DFT results

| formula | symmetry | system | theory | remark | result |
|---|---|---|---|---|---|
| BiSbN2Cl2 | Cmmm | at 3 GPa | PBE | doubtful | N(E) within ~0.2 eV of E_F 0.253 states/eV per atom |
| Mn2FeCo | Immm | +2.4% biaxial strain in the (001) plane | PBEsol | doubtful | N(E) within ~0.2 eV of E_F 1.332 states/eV per atom; average electron speed at the Fermi level 2.309 10⁵ m/s; largest on-site spin moment 2.124 μ_B; total energy per atom referenced to zero strain 15.14 meV/atom |
| Pb2CGe | R3m | - | PBE | - | N(E) within ~0.2 eV of E_F 0.279 states/eV per atom; average electron speed at the Fermi level 5.474 10⁵ m/s; isotropic shear modulus μ (Hill approximation) 20.49 GPa; Young's modulus (Voigt–Reuss–Hill average) 53.71 GPa; C11 74.53 GPa; C12 35.20 GPa |
| In2PSb | P3m1 | at 3 GPa | WC | - | N(E) within ~0.2 eV of E_F 0.045 states/eV per atom |
| Ca2CdGe | Fmmm | +1% uniaxial strain along [001] | PBE | - | N(E) within ~0.2 eV of E_F 0.344 states/eV per atom; total energy per atom referenced to zero strain 0.331 meV/atom; uniaxial normal stress (compression negative) 0.563 GPa |
| Sr2FeVO6 | P4/mmm | - | PBEsol | - | N(E) within ~0.2 eV of E_F 0.266 states/eV per atom; degree of spin polarisation around E_F -32.81 %; largest on-site spin moment 2.642 μ_B |
| rutile-type tungsten dioxide | - | - | PBE | - | N(E) within ~0.2 eV of E_F 0.248 states/eV per atom |
| LaSc2AlN4 | I-4m2 | on the lattice of InSc2AlN4 | r2SCAN | - | N(E) within ~0.2 eV of E_F 0.077 states/eV per atom |